Calculated properties

CrFeCu₂O₄ [P2/m, no. 10] by r2SCAN+U → formation energy per atom -1.51 eV/atom
Na4MoSe5 [P-1] by r2SCAN meta-GGA → formation energy per atom -0.89 eV/atom
InCuO [P3, no. 143] by r2SCAN meta-GGA → formation energy per atom -0.98 eV/atom
FeCsO₂ [Pbcm, no. 57] by r2SCAN+U → formation energy per atom -1.77 eV/atom
Ni₄Mg₁₁YbO₁₆ [I4/mmm, no. 139] by r2SCAN meta-GGA → formation energy per atom -2.52 eV/atom
GaTi₃O [Cmcm, no. 63] by r2SCAN meta-GGA → formation energy per atom -1.46 eV/atom
Rb2Au2Sn [Fdd2] by r2SCAN meta-GGA → formation energy per atom -0.41 eV/atom
Ir₂ZnS₅ [C2/m, no. 12] by r2SCAN+rVV10 → formation energy per atom -0.53 eV/atom
Ag2Cd5SnO8 [I4/mmm] by r2SCAN meta-GGA → formation energy per atom -1.02 eV/atom
Co3Rh5 [P-6m2] by r2SCAN meta-GGA → formation energy per atom 0.01 eV/atom
Ga₅Si [C2/m, no. 12] by r2SCAN meta-GGA → formation energy per atom 0.10 eV/atom
GeN [P2₁/m, no. 11] by r2SCAN meta-GGA → formation energy per atom -0.07 eV/atom